First-principles data

## monoclinic HfO2 (P21/c), Cd on Hf's site, charge 0, atom: O with 1 O at 1.49 Å and 3 Hf at 2.21 to 2.27 Å, 4.5 Å from the defect
r2SCAN results
O Bader charge q (ground state): -0.74 e
Δq_Bader(O) relative to the pristine bulk: 0.55 e